Simulation summary

Formula, System, Functional, Carbon–hydrogen distance for the bond that the reaction cleaves [Å], Mayer bond index of the C-H bond that the reaction cleaves, Separation of the nitrogen and hydrogen atoms between which the reaction forms a bond [Å], N-H Mayer bond order (bond formed by the reaction)
reactant complex of the gas-phase abstraction Ru(CH2CHCHCH2)(PhEt) + NH2 → Ru(cyclo[C(CH2CH2)CHCHCHCHCH])(CH2CHCHCH2) + NH3, doublet; PhEt: ethylbenzene, ωB97X-D3(BJ), 1.10, 0.97, 2.89, 0.00